DFT results

A Zn atom (bonded to 4 O; 3.50 Å from the defect) at interstitial H (charge -1; as H on metal; nearest metals In at 1.8 Å, Ga at 2.4 Å, Zn at 2.6 Å, Zn at 2.7 Å and Ga at 3.3 Å) in amorphous 1:1:4 indium-gallium-zinc oxide was studied in LAK on r2SCAN geometries (remark: such values missed their lab check; a learned potential made the glass; usually not the lowest form at this charge), where its ⁶⁷Zn quadrupole coupling constant (C_Q) equals -17.8 MHz.
A Zn atom (bonded to 5 O; 2.40 Å from the defect) at interstitial H (charge +1; as a hydroxyl; nearest metals Zn at 2.2 Å, Zn at 2.4 Å, Zn at 2.7 Å, In at 2.7 Å and In at 2.9 Å) in amorphous InGaZnO4 was studied in HSE06 on r2SCAN geometries (remark: such values missed their lab check; a learned potential made the glass), where its ⁶⁷Zn quadrupole coupling constant (C_Q) equals 20.7 MHz.